r²SCAN run on Hf2TiRh9 (P-3m1, No. 164) (remark: without LO-TO splitting) finished: ω_max(Γ) = 243 cm-1